First-principles data

Calculations on Sn₂TeI₂ (space group R3̄m) with r2SCAN+rVV10 yield an electron mass (in the ab plane) of 0.21 m_e and an electron mass (along c) of 1.1 m_e.
With r2SCAN, we obtain for the sodium cerium neptunium nitride Na₂CeNpN₄ (space group P2/m) a largest spin moment within a sphere of 1.08 μB.
With r2SCAN+rVV10, we obtain for the potassium manganese hafnium sulfide K₂MnHf₃S₈ (space group R3m) a distance to the next valence band of its spin of 0.21 eV.
Calculations on potassium lutetium double molybdate (space group Pbcn) with r2SCAN yield a hole mass (along c) of 2.1 m_e and a hole mass (along a) of 2.4 m_e.